Calculated properties

## LiBa2AgP2 in P-6m2
mBJ results
hole conductivity effective mass (directional harmonic mean): 0.239 m_e

## Cs2KInCl6 in R-3
vdW-DF3-opt1 results
remark: doubtful
hole conductivity effective mass (directional harmonic mean): 2.762 m_e

## RbInO2 in R-3m
PBEsol results
remark: doubtful
hole conductivity effective mass (directional harmonic mean): 1.313 m_e

## LiK2AgO2 in I4/mmm
PBEsol+D3 results
hole conductivity effective mass (directional harmonic mean): 1.905 m_e

## Mg2Al2S2Se3 in P-3m1
MGGAC results
hole conductivity effective mass (directional harmonic mean): 0.656 m_e

## BeAg2TiO4 in I-42m
r2SCAN+D3(BJ) results
remark: doubtful
hole conductivity effective mass (directional harmonic mean): 2.225 m_e

## ZnIn2SnP4 in I-42m
r²SCAN results
hole conductivity effective mass (directional harmonic mean): 0.184 m_e

## BaMg3O4 in Cmmm
rev-vdW-DF2 results
remark: doubtful
hole conductivity effective mass (directional harmonic mean): 1.075 m_e

## BeSiBiSb in Cc
r²SCAN results
hole conductivity effective mass (directional harmonic mean): 0.170 m_e
max. Γ phonon freq. (computed cell): 494.4 1/cm
E_mix (ref. BeSiSb2 and BeSiBi2, both I-42d): 0.801 meV atom⁻¹

## Sr2SiO4 in P21/m
PBEsol results
remark: doubtful
hole conductivity effective mass (directional harmonic mean): 3.102 m_e

## B4As3P in P-43m
MGGAC results
hole conductivity effective mass (directional harmonic mean): 0.257 m_e

## Ca2VO3 in Immm
vdW-DF-cx results
remark: doubtful
hole conductivity effective mass (directional harmonic mean): 4.000 m_e